Relaxed structures from a DFT study of a Si dangling bond (backed by three O) near the interface of SiO2 on Si0.5Ge0.5(001) strained to Si

They can include metastable forms and reference structures, such as a clean host or a free molecule. Learned potentials proposed many of the starting structures, and made any amorphous part.

A reaction's end (ClGe44H7O69Si89), relaxed in r2SCAN:
210
Lattice="10.8886 0 0 0 10.8886 0 0.5626 0.159 30.5215" pbc="T T T"
O 2.851 8.138 0.144
O 8.367 2.641 0.259
Si 4.376 4.126 0.64
Si 1.677 7.064 0.592
Si 3.924 9.299 0.63
Si 1.3 1.208 0.701
Si 7.27 1.52 0.775
Si 9.435 3.761 0.84
Si 7.481 7.327 0.772
Si 9.107 9.086 0.771
Si 2.785 5.379 1.878
Si 8.3 5.473 1.999
Ge 0.122 8.213 1.964
Ge 5.605 8.212 1.952
Si 2.799 10.859 2.002
Ge 5.704 2.779 2.052
Si 8.261 10.806 2.139
Ge 0.099 2.614 2.171
Ge 4.191 6.748 3.313
Ge 4.203 1.369 3.363
Si 1.52 4.065 3.399
Ge 9.699 6.773 3.43
Si 1.477 9.535 3.429
Si 7.006 4.141 3.474
Si 6.86 9.536 3.497
Ge 9.614 1.253 3.564
Si 2.864 8.162 4.746
Si 2.877 2.751 4.792
Ge 5.547 5.42 4.834
Si 8.295 8.176 4.798
Si 8.312 2.752 4.858
Ge 0.16 5.381 4.854
Ge 0.138 10.794 4.932
Ge 5.516 10.884 4.879
Ge 1.54 1.369 6.228
Ge 6.954 1.382 6.25
Si 4.185 4.071 6.238
Ge 1.558 6.803 6.216
Ge 6.965 6.811 6.226
Si 4.141 9.497 6.225
Si 9.653 4.055 6.262
Si 9.602 9.472 6.273
Si 2.862 5.412 7.643
Si 8.293 5.399 7.623
Ge 0.141 8.159 7.643
Ge 5.569 8.203 7.636
Si 2.831 10.844 7.632
Si 8.282 10.855 7.645
Ge 0.153 2.732 7.667
Ge 5.578 2.764 7.658
Ge 4.175 1.35 9.017
Ge 9.642 6.758 9.033
Si 1.502 9.52 9.049
Ge 9.627 1.339 9.066
Si 1.541 4.073 9.055
Si 6.977 4.087 9.062
Ge 4.198 6.799 9.06
Si 6.942 9.54 9.054
Si 2.883 2.739 10.447
Si 2.85 8.203 10.45
Si 8.296 8.165 10.396
Ge 5.55 10.888 10.448
Si 8.301 2.749 10.471
Ge 5.599 5.413 10.474
Ge 11.03 5.377 10.453
Ge 11.019 10.836 10.479
Ge 1.537 6.776 11.843
Si 9.591 9.476 11.821
Ge 1.557 1.353 11.854
Ge 6.913 1.399 11.876
Si 4.219 4.066 11.869
Si 9.659 4.062 11.88
Ge 7.003 6.812 11.869
Si 4.166 9.569 11.853
Ge 10.959 8.114 13.21
Ge 5.586 8.249 13.196
Si 8.219 10.805 13.178
Ge 11.065 2.726 13.261
Si 2.909 5.412 13.252
Si 8.341 5.412 13.284
Si 2.864 10.885 13.321
Ge 5.561 2.79 13.374
Ge 9.605 1.249 14.507
Si 1.588 4.075 14.647
Ge 4.269 6.853 14.616
Si 1.459 9.442 14.554
Si 7.022 4.146 14.741
Si 6.911 9.542 14.673
Ge 4.174 1.389 14.823
Ge 9.643 6.775 14.758
Si 10.939 10.721 15.861
Si 8.374 2.658 15.971
Si 2.807 8.168 15.965
Ge 11.13 5.382 16.092
Ge 5.823 5.718 16.106
Si 8.269 8.238 16.072
Si 3.024 2.996 16.203
Ge 5.615 10.884 16.19
O 1.09 0.872 16.587
Si 10.088 3.601 17.247
Si 4.24 4.601 17.332
Si 7.32 1.163 17.43
Si 1.839 6.576 17.386
Si 3.979 9.591 17.372
Si 9.443 9.75 17.362
Si 0.818 2 17.719
O 2.309 2.657 17.7
Ge 6.955 7.183 17.763
O 3.079 5.63 17.9
O 8.423 10.928 17.916
H 3.062 10.54 18.065
O 5.034 3.958 18.598
H 9.676 3.99 18.607
O 6.829 2.003 18.744
O 1.131 7.204 18.711
O 10.014 8.958 18.684
Si 5.365 8.551 18.89
O 0.365 1.221 19.064
Si 6.345 3.419 19.365
O 7.573 4.486 19.377
Si 10.658 7.668 19.436
O 9.617 6.414 19.459
Si 8.032 6.034 19.637
O 5.985 9.856 19.702
O 4.82 7.531 20.067
Si 10.951 1.257 20.647
O 5.871 3.19 20.875
O 11.07 8.14 20.927
O 9.359 1.231 21.004
O 4.686 0.857 21.16
O 0.708 2.626 21.193
O 7.758 6.321 21.226
Si 5.663 10.463 21.176
O 0.699 10.788 21.28
O 3.288 3.015 21.529
Si 4.754 2.379 21.711
Si 4.623 7.719 21.67
O 7.041 10.982 21.816
O 1.617 5.025 21.92
Si 10.906 9.437 21.878
O 3.099 7.312 22.026
O 4.964 9.267 22.027
O 9.314 9.713 22.045
Si 8.602 0.278 22.09
Si 1.815 3.409 22.055
O 5.593 6.763 22.536
Si 7.077 6.143 22.692
Si 2.378 6.123 22.846
O 5.277 2.536 23.233
O 7.02 4.59 23.168
O 0.672 9.152 23.309
O 8.776 0.919 23.557
O 1.556 2.901 23.586
O 3.512 5.261 23.62
O 7.853 6.978 23.847
H 2.309 1.317 23.893
Cl 3.112 0.287 23.977
O 1.4 6.735 23.967
Si 6.246 3.501 24.098
H 1.928 3.406 24.325
Si 0.705 8.091 24.515
O 7.256 2.557 24.934
Si 8.112 1.184 25
O 10.111 7.703 24.966
O 5.354 4.321 25.175
Si 3.949 5.102 25.16
Si 8.624 7.201 25.254
O 7.191 10.793 25.425
O 2.745 4.202 25.797
O 1.486 8.719 25.762
O 4.08 6.544 25.854
O 9.342 1.405 26.027
O 8.68 5.78 26.051
O 7.936 8.349 26.176
O 5.418 8.831 26.237
Si 6.873 9.547 26.425
O 0.783 2.658 26.649
H 2.91 10.634 26.691
Si 4.563 7.637 26.948
Si 2.185 9.418 27.043
Si 10.183 2.2 27.147
Si 2.055 3.544 27.108
O 9.388 3.577 27.497
Si 8.983 5.154 27.514
O 3.255 8.316 27.62
O 3.155 2.608 27.823
O 5.314 4.153 27.934
O 6.926 10.167 27.928
O 5.472 6.829 28.031
O 1.644 4.748 28.093
O 1.042 9.825 28.124
O 10.209 6.01 28.178
O 5.408 1.451 28.269
O 10.39 1.15 28.37
O 7.64 5.307 28.395
Si 4.592 2.82 28.527
Si 6.052 5.436 28.623
Si 6.168 0.218 29.006
Si 0.596 5.511 29.055
Si 11.001 10.716 29.101
O 9.851 9.748 29.717
O 1.411 6.701 29.785
O 5.096 10.196 29.818
H 7.745 7.27 29.86
O 7.252 0.887 29.993
O 4.415 3.126 30.111
O 10.907 4.45 30.117
H 2.421 2.246 30.196
O 5.751 5.376 30.222
O 0.936 0.284 30.413

A reaction's end (ClGe44H7O69Si89), relaxed in r2SCAN:
210
Lattice="10.8886 0 0 0 10.8886 0 0.5626 0.159 30.5215" pbc="T T T"
O 2.897 8.175 0.127
O 8.41 2.691 0.258
Si 4.403 4.169 0.627
Si 1.712 7.11 0.58
Si 3.988 9.312 0.649
Si 1.311 1.224 0.677
Si 7.313 1.564 0.757
Si 7.508 7.351 0.778
Si 9.137 9.11 0.756
Si 9.476 3.803 0.851
Si 2.805 5.408 1.868
Ge 5.734 2.814 2.035
Si 8.33 5.503 2.009
Ge 0.152 8.245 1.96
Ge 5.636 8.214 1.983
Si 2.826 10.884 1.981
Si 8.283 10.832 2.123
Ge 0.122 2.622 2.17
Ge 4.229 1.397 3.346
Ge 4.21 6.756 3.326
Si 1.545 4.082 3.39
Ge 9.731 6.803 3.433
Si 1.508 9.563 3.424
Si 7.032 4.162 3.475
Si 6.892 9.561 3.498
Ge 9.631 1.269 3.564
Si 2.884 8.181 4.747
Si 2.903 2.77 4.787
Ge 5.568 5.429 4.842
Si 8.324 8.2 4.803
Si 8.331 2.767 4.86
Ge 0.183 5.396 4.85
Ge 0.161 10.813 4.929
Ge 5.535 10.907 4.871
Ge 1.562 1.388 6.225
Si 4.206 4.082 6.245
Ge 1.578 6.818 6.217
Ge 6.987 6.828 6.225
Si 4.164 9.516 6.222
Ge 6.971 1.398 6.252
Si 9.674 4.071 6.261
Si 9.628 9.49 6.279
Si 2.88 5.425 7.646
Si 8.31 5.411 7.625
Ge 0.16 8.169 7.649
Ge 5.587 8.217 7.635
Si 2.848 10.857 7.632
Si 8.3 10.869 7.647
Ge 0.171 2.746 7.668
Ge 5.595 2.773 7.666
Ge 4.19 1.358 9.023
Ge 9.659 6.767 9.039
Ge 9.645 1.352 9.069
Si 1.557 4.084 9.059
Si 6.995 4.098 9.066
Ge 4.215 6.812 9.063
Si 1.521 9.53 9.053
Si 6.959 9.551 9.057
Si 8.308 8.171 10.4
Si 2.896 2.747 10.452
Si 8.316 2.757 10.478
Ge 5.612 5.422 10.478
Ge 11.042 5.383 10.461
Si 2.865 8.211 10.458
Ge 11.033 10.844 10.482
Ge 5.561 10.891 10.454
Si 9.605 9.481 11.823
Ge 1.57 1.359 11.86
Ge 6.923 1.404 11.879
Si 4.23 4.074 11.873
Si 9.673 4.067 11.893
Ge 1.549 6.78 11.852
Ge 7.016 6.817 11.877
Si 4.18 9.572 11.865
Ge 10.965 8.114 13.216
Ge 5.594 8.245 13.21
Si 8.227 10.804 13.178
Ge 11.079 2.727 13.274
Si 2.917 5.413 13.263
Si 8.35 5.417 13.295
Si 2.873 10.889 13.329
Ge 5.571 2.797 13.377
Ge 9.611 1.244 14.508
Ge 4.276 6.848 14.634
Si 1.465 9.441 14.56
Si 1.601 4.075 14.666
Si 6.926 9.537 14.681
Ge 4.181 1.398 14.828
Si 7.029 4.146 14.75
Ge 9.651 6.776 14.772
Si 10.941 10.716 15.866
Si 8.386 2.656 15.972
Si 2.807 8.166 15.974
Ge 11.136 5.38 16.108
Ge 5.823 5.704 16.13
Si 8.275 8.232 16.094
Si 3.031 2.991 16.231
Ge 5.628 10.89 16.178
O 1.09 0.891 16.56
Si 10.089 3.598 17.263
Si 7.326 1.164 17.426
Si 4.24 4.598 17.373
Si 1.836 6.579 17.408
Si 3.985 9.609 17.353
Si 9.45 9.749 17.384
Si 0.815 1.985 17.725
O 2.308 2.641 17.721
Ge 6.953 7.173 17.786
O 3.075 5.632 17.92
O 8.421 10.927 17.922
H 3.073 10.56 18.048
H 9.649 3.989 18.614
O 6.821 2.009 18.729
O 5.023 3.974 18.658
O 1.121 7.207 18.73
O 10.006 8.959 18.714
Si 5.339 8.549 18.878
O 0.354 1.153 19.037
Si 6.33 3.396 19.405
O 7.551 4.473 19.457
O 9.607 6.408 19.482
Si 10.648 7.664 19.464
Si 8.024 6.025 19.677
O 5.954 9.825 19.736
O 4.719 7.524 20.008
Si 10.943 1.196 20.623
O 5.858 3.073 20.9
O 9.349 1.131 20.97
O 11.052 8.124 20.962
O 0.674 2.577 21.151
Si 5.663 10.37 21.24
O 4.669 0.749 21.31
O 7.768 6.336 21.268
O 0.731 10.755 21.275
O 3.264 2.92 21.513
Si 4.545 7.641 21.618
Si 4.725 2.306 21.753
O 1.614 4.938 21.837
Si 10.962 9.422 21.926
O 7.064 10.851 21.858
Si 1.787 3.322 22.043
O 3.016 7.265 21.985
Si 8.615 0.241 22.122
O 4.959 9.151 22.055
O 9.388 9.71 22.197
O 5.484 6.595 22.402
Si 6.985 6.08 22.673
Si 2.321 6.042 22.782
O 6.991 4.518 23.119
O 5.207 2.503 23.29
O 0.82 9.121 23.324
O 8.747 1.013 23.529
O 1.502 2.837 23.555
O 3.468 5.229 23.588
O 1.299 6.61 23.888
O 7.571 6.938 23.916
Si 6.204 3.49 24.106
H 1.962 3.244 24.296
Si 0.606 7.96 24.426
O 9.936 7.674 24.592
Si 8.116 1.229 24.993
O 7.207 2.568 24.972
Si 3.921 5.136 25.125
O 5.341 4.379 25.152
Si 8.537 7.193 25.187
O 7.236 10.803 25.401
O 2.748 4.241 25.805
O 4.048 6.607 25.778
Cl 2.748 10.881 25.784
O 1.201 8.377 25.859
O 9.352 1.473 26.007
O 8.735 5.808 26.019
O 7.99 8.367 26.171
O 5.473 8.844 26.208
Si 6.92 9.566 26.41
O 0.775 2.732 26.697
Si 4.546 7.69 26.878
Si 2.007 9.328 26.875
Si 2.067 3.6 27.123
Si 10.17 2.258 27.151
O 9.356 3.622 27.516
Si 8.989 5.208 27.503
O 3.235 8.448 27.483
O 3.18 2.669 27.828
O 5.358 4.17 27.921
O 6.971 10.202 27.904
O 5.379 6.855 28.002
O 1.001 9.89 28.004
O 1.679 4.813 28.107
O 10.22 6.045 28.183
O 5.432 1.469 28.287
O 7.626 5.43 28.342
O 10.357 1.185 28.361
Si 4.625 2.849 28.526
H 3.067 0.482 28.553
Si 6.037 5.492 28.593
Si 6.238 0.248 29.003
H 3.199 10.796 28.996
Si 0.617 5.567 29.058
Si 10.998 10.75 29.056
O 9.886 9.752 29.694
O 1.43 6.774 29.77
O 7.337 0.952 29.946
H 7.759 7.294 29.87
O 5.255 10.182 29.871
O 4.444 3.162 30.107
O 10.95 4.512 30.138
H 2.433 2.302 30.21
O 5.756 5.427 30.197
O 0.955 0.313 30.355

A reaction's end (ClGe44H7O69Si89), relaxed in r2SCAN:
210
Lattice="10.8886 0 0 0 10.8886 0 0.5626 0.159 30.5215" pbc="T T T"
O 2.857 8.139 0.146
O 8.37 2.643 0.259
Si 4.394 4.126 0.63
Si 1.687 7.062 0.595
Si 3.93 9.299 0.633
Si 1.308 1.207 0.698
Si 7.275 1.52 0.777
Si 9.44 3.759 0.842
Si 7.487 7.326 0.773
Si 9.113 9.087 0.775
Si 2.798 5.376 1.874
Si 8.305 5.473 2.001
Ge 0.129 8.212 1.964
Ge 5.611 8.211 1.954
Si 2.804 10.859 2.005
Ge 5.71 2.78 2.053
Si 8.265 10.806 2.143
Ge 0.101 2.607 2.171
Ge 4.196 6.747 3.315
Ge 4.208 1.371 3.364
Si 1.526 4.062 3.394
Ge 9.704 6.774 3.432
Si 1.481 9.535 3.431
Si 7.011 4.142 3.477
Si 6.863 9.535 3.5
Ge 9.616 1.252 3.569
Si 2.867 8.161 4.748
Si 2.88 2.751 4.793
Ge 5.55 5.42 4.837
Si 8.299 8.176 4.801
Si 8.314 2.752 4.862
Ge 0.165 5.379 4.852
Ge 0.141 10.793 4.934
Ge 5.518 10.884 4.881
Ge 1.542 1.37 6.229
Si 4.186 4.071 6.24
Ge 1.56 6.802 6.217
Ge 6.967 6.811 6.229
Si 4.143 9.497 6.227
Ge 6.955 1.382 6.253
Si 9.657 4.056 6.263
Si 9.604 9.472 6.277
Si 2.863 5.412 7.646
Si 8.295 5.399 7.626
Ge 0.142 8.158 7.645
Ge 5.57 8.203 7.638
Si 2.831 10.844 7.635
Si 8.283 10.855 7.648
Ge 0.154 2.732 7.669
Ge 5.578 2.764 7.662
Ge 4.173 1.35 9.02
Ge 9.642 6.759 9.037
Ge 9.627 1.34 9.069
Si 1.541 4.073 9.058
Si 6.977 4.088 9.064
Ge 4.198 6.8 9.063
Si 1.502 9.52 9.052
Si 6.941 9.541 9.057
Si 8.294 8.165 10.399
Si 2.881 2.74 10.451
Si 8.3 2.749 10.474
Ge 5.598 5.414 10.478
Ge 11.028 5.377 10.457
Si 2.85 8.204 10.454
Ge 11.018 10.837 10.483
Ge 5.547 10.888 10.45
Ge 1.535 6.776 11.846
Si 9.589 9.478 11.823
Ge 1.553 1.355 11.86
Ge 6.909 1.4 11.877
Si 4.216 4.066 11.872
Si 9.656 4.063 11.886
Ge 7.001 6.814 11.874
Si 4.164 9.57 11.858
Ge 10.956 8.114 13.21
Ge 5.583 8.251 13.202
Si 8.213 10.805 13.179
Ge 11.06 2.726 13.269
Si 2.905 5.412 13.256
Si 8.338 5.414 13.289
Si 2.861 10.887 13.325
Ge 5.558 2.791 13.377
Ge 9.593 1.25 14.511
Ge 4.264 6.855 14.62
Si 1.453 9.442 14.556
Si 1.584 4.077 14.653
Si 7.017 4.147 14.745
Si 6.907 9.545 14.68
Ge 4.17 1.392 14.828
Ge 9.64 6.779 14.761
Si 10.932 10.723 15.861
Si 8.365 2.66 15.98
Si 2.801 8.169 15.966
Ge 11.125 5.387 16.097
Ge 5.818 5.718 16.11
Si 8.27 8.243 16.078
Si 3.018 2.997 16.211
Ge 5.611 10.888 16.196
O 1.087 0.889 16.561
Si 10.081 3.606 17.251
Si 4.234 4.605 17.338
Si 7.311 1.169 17.445
Si 1.833 6.581 17.392
Si 3.975 9.589 17.373
Si 9.441 9.759 17.373
Si 0.81 1.999 17.71
O 2.302 2.654 17.706
Ge 6.957 7.179 17.764
O 3.073 5.635 17.906
O 8.415 10.933 17.925
H 3.058 10.534 18.071
O 5.028 3.963 18.603
H 9.669 3.993 18.612
O 1.127 7.215 18.717
O 10.006 8.966 18.698
O 6.819 2.005 18.762
Si 5.363 8.547 18.888
O 11.227 1.187 19.032
Si 6.329 3.421 19.384
O 7.562 4.485 19.402
Si 10.655 7.677 19.446
O 9.616 6.422 19.476
Si 8.03 6.034 19.646
O 5.979 9.857 19.694
O 4.821 7.526 20.064
Si 10.955 1.278 20.619
O 5.833 3.196 20.889
O 11.077 8.163 20.935
O 9.371 1.235 21.008
O 0.711 2.67 21.092
O 4.694 0.847 21.18
O 7.757 6.331 21.232
Si 5.676 10.457 21.175
O 0.727 10.822 21.271
O 3.264 2.988 21.608
Si 4.736 2.37 21.739
Si 4.628 7.713 21.669
O 1.644 5.054 21.831
O 7.065 10.961 21.799
Si 10.939 9.472 21.871
Si 1.769 3.429 22.044
O 3.098 7.338 22.032
O 4.99 9.254 22.026
Si 8.615 0.294 22.103
O 9.359 9.741 22.101
O 5.58 6.736 22.531
Si 7.07 6.133 22.692
Si 2.364 6.125 22.81
O 7.029 4.578 23.162
O 5.298 2.508 23.255
O 0.779 9.214 23.292
O 1.333 3.004 23.536
O 8.75 0.958 23.561
O 3.478 5.264 23.61
H 2.191 10.554 23.663
O 7.83 6.979 23.849
O 1.358 6.741 23.913
Cl 3.216 0.361 24.03
Si 6.25 3.505 24.107
H 1.867 3.258 24.295
Si 0.714 8.106 24.482
O 10.088 7.795 24.877
Si 8.104 1.201 25.015
O 7.249 2.576 24.973
Si 3.93 5.109 25.144
O 5.348 4.348 25.154
Si 8.633 7.229 25.231
O 7.185 10.803 25.431
O 1.496 8.718 25.737
O 2.758 4.195 25.804
O 4.062 6.557 25.834
O 9.341 1.405 26.036
O 8.754 5.814 26.028
O 7.942 8.357 26.172
O 5.421 8.831 26.241
Si 6.873 9.55 26.427
O 0.792 2.65 26.654
H 2.89 10.636 26.687
Si 4.555 7.636 26.937
Si 2.175 9.415 27.037
Si 10.189 2.207 27.146
Si 2.064 3.538 27.107
O 9.401 3.593 27.484
Si 9.008 5.172 27.496
O 3.247 8.317 27.611
O 3.162 2.601 27.827
O 5.331 4.14 27.922
O 6.934 10.162 27.933
O 5.453 6.818 28.019
O 1.652 4.74 28.096
O 1.017 9.814 28.101
O 10.224 6.018 28.187
O 5.415 1.443 28.264
O 7.645 5.333 28.346
O 10.389 1.158 28.375
Si 4.602 2.813 28.522
Si 6.059 5.432 28.602
Si 6.175 0.214 29.008
Si 0.609 5.506 29.059
Si 11.002 10.719 29.094
O 9.854 9.759 29.724
O 1.425 6.697 29.788
O 5.102 10.195 29.821
H 7.753 7.268 29.861
O 7.256 0.888 29.995
O 4.431 3.123 30.106
O 10.914 4.449 30.122
H 2.433 2.262 30.211
O 5.776 5.366 30.206
O 0.967 0.279 30.389

A reaction's end (ClGe44H7O69Si89), relaxed in r2SCAN:
210
Lattice="10.8886 0 0 0 10.8886 0 0.5626 0.159 30.5215" pbc="T T T"
O 2.872 8.166 0.133
O 8.393 2.673 0.242
Si 4.405 4.157 0.634
Si 1.697 7.096 0.59
Si 3.945 9.326 0.624
Si 1.331 1.254 0.715
Si 7.292 1.549 0.747
Si 9.159 9.109 0.733
Si 9.459 3.79 0.833
Si 7.514 7.359 0.754
Si 2.802 5.4 1.869
Ge 5.631 8.234 1.939
Ge 5.735 2.808 2.044
Si 8.323 5.502 1.99
Ge 0.149 8.24 1.97
Si 2.821 10.882 2.005
Si 8.289 10.826 2.102
Ge 0.112 2.643 2.179
Ge 4.213 6.769 3.304
Ge 4.23 1.396 3.356
Si 1.54 4.09 3.4
Ge 9.721 6.796 3.428
Si 1.501 9.56 3.435
Si 7.034 4.165 3.472
Si 6.891 9.559 3.478
Ge 9.625 1.268 3.554
Si 2.886 8.179 4.744
Si 2.898 2.77 4.789
Ge 5.564 5.438 4.83
Si 8.314 8.197 4.793
Si 8.331 2.768 4.856
Ge 0.178 5.402 4.856
Ge 0.151 10.816 4.93
Ge 5.543 10.903 4.868
Ge 1.558 1.387 6.226
Ge 6.972 1.398 6.25
Si 4.204 4.088 6.239
Ge 1.578 6.821 6.218
Ge 6.982 6.828 6.223
Si 4.166 9.515 6.218
Si 9.673 4.069 6.261
Si 9.62 9.489 6.274
Si 2.878 5.425 7.645
Si 8.307 5.411 7.622
Ge 0.157 8.173 7.645
Ge 5.585 8.216 7.636
Si 2.848 10.856 7.629
Si 8.297 10.869 7.647
Ge 0.169 2.746 7.67
Ge 5.593 2.776 7.66
Ge 4.188 1.36 9.019
Ge 9.657 6.768 9.035
Ge 9.643 1.35 9.07
Si 1.556 4.084 9.059
Si 6.992 4.098 9.064
Ge 4.213 6.811 9.063
Si 1.519 9.531 9.051
Si 6.957 9.551 9.057
Si 8.307 8.171 10.4
Si 2.895 2.746 10.452
Si 8.313 2.756 10.476
Ge 5.61 5.42 10.478
Ge 11.04 5.384 10.46
Si 2.862 8.21 10.457
Ge 11.032 10.844 10.483
Ge 5.559 10.893 10.453
Si 9.604 9.48 11.824
Ge 1.569 1.36 11.861
Ge 6.922 1.404 11.88
Si 4.229 4.073 11.874
Si 9.671 4.067 11.891
Ge 1.547 6.78 11.852
Ge 7.014 6.817 11.876
Si 4.177 9.573 11.863
Ge 10.965 8.114 13.219
Ge 5.593 8.246 13.209
Si 8.226 10.804 13.18
Ge 11.076 2.728 13.274
Si 2.915 5.412 13.263
Si 8.348 5.415 13.294
Si 2.871 10.888 13.33
Ge 5.569 2.794 13.38
Ge 9.611 1.244 14.511
Ge 4.274 6.85 14.632
Si 1.464 9.441 14.563
Si 1.598 4.075 14.666
Si 6.924 9.537 14.681
Ge 4.18 1.395 14.831
Si 7.028 4.146 14.751
Ge 9.65 6.774 14.773
Si 10.94 10.715 15.87
Si 8.384 2.655 15.976
Si 2.807 8.165 15.977
Ge 11.134 5.379 16.111
Ge 5.821 5.706 16.127
Si 8.274 8.232 16.093
Si 3.028 2.99 16.23
Ge 5.625 10.885 16.184
O 1.089 0.884 16.573
Si 10.089 3.595 17.265
Si 7.325 1.16 17.429
Si 4.238 4.598 17.367
Si 1.835 6.579 17.41
Si 3.986 9.601 17.364
Si 9.449 9.746 17.386
Si 0.816 1.984 17.733
O 2.308 2.643 17.722
Ge 6.952 7.174 17.783
O 3.075 5.632 17.92
O 8.421 10.924 17.925
H 3.072 10.552 18.058
O 5.025 3.969 18.647
H 9.655 3.987 18.618
O 6.819 2.002 18.734
O 1.124 7.207 18.735
O 10.008 8.958 18.717
Si 5.343 8.546 18.893
O 0.36 1.162 19.053
Si 6.331 3.395 19.398
O 7.555 4.469 19.44
O 9.609 6.409 19.483
Si 10.651 7.665 19.469
Si 8.026 6.022 19.663
O 5.953 9.829 19.742
O 4.741 7.519 20.033
Si 10.939 1.204 20.637
O 5.854 3.087 20.895
O 9.344 1.137 20.977
O 11.056 8.127 20.967
O 0.664 2.588 21.169
Si 5.654 10.386 21.241
O 4.659 0.766 21.297
O 7.755 6.329 21.25
O 0.721 10.76 21.291
O 3.256 2.944 21.498
Si 4.557 7.651 21.642
Si 4.714 2.323 21.741
O 1.597 4.952 21.879
Si 10.951 9.422 21.933
O 7.052 10.871 21.865
O 3.029 7.264 22.003
Si 8.609 0.24 22.123
Si 1.783 3.332 22.055
O 4.947 9.172 22.062
O 9.37 9.7 22.183
O 5.506 6.629 22.448
Si 7.005 6.081 22.671
Si 2.327 6.052 22.813
O 6.995 4.516 23.112
O 5.189 2.519 23.28
O 0.792 9.132 23.342
O 8.759 0.992 23.539
O 1.522 2.821 23.562
O 3.474 5.226 23.602
O 1.328 6.643 23.931
O 7.656 6.924 23.891
Si 6.202 3.488 24.095
H 1.991 3.213 24.306
Si 0.638 7.994 24.477
O 9.982 7.679 24.723
Si 8.115 1.221 24.995
O 7.19 2.545 24.953
Si 3.935 5.124 25.137
O 5.362 4.382 25.153
Si 8.553 7.165 25.211
O 7.263 10.782 25.419
O 2.779 4.21 25.817
O 4.05 6.589 25.797
O 1.287 8.46 25.873
Cl 2.911 10.922 25.869
O 9.342 1.515 26.005
O 8.72 5.768 26.03
O 7.937 8.304 26.192
O 5.463 8.835 26.173
Si 6.908 9.543 26.413
H 9.978 10.249 26.383
O 0.776 2.738 26.674
H 9.865 9.571 26.656
Si 4.573 7.674 26.88
Si 2.113 9.37 26.914
Si 2.063 3.597 27.128
Si 10.184 2.263 27.155
Si 8.983 5.193 27.521
O 3.29 8.433 27.524
O 9.376 3.616 27.554
O 3.137 2.66 27.88
O 5.318 4.174 27.921
O 6.925 10.172 27.914
O 5.426 6.854 27.995
O 1.657 4.83 28.081
O 1.19 9.963 28.091
O 5.409 1.471 28.244
O 10.2 6.056 28.195
O 10.395 1.178 28.349
O 7.622 5.382 28.364
Si 4.603 2.842 28.528
Si 6.033 5.475 28.599
Si 6.179 0.244 28.985
Si 0.602 5.564 29.055
Si 11.066 10.772 29.07
O 9.96 9.742 29.672
O 1.41 6.761 29.783
H 7.769 7.29 29.846
O 5.118 10.231 29.818
O 7.274 0.926 29.956
O 4.476 3.134 30.118
O 10.94 4.488 30.119
H 2.472 2.317 30.246
O 5.743 5.422 30.2
O 0.969 0.357 30.391
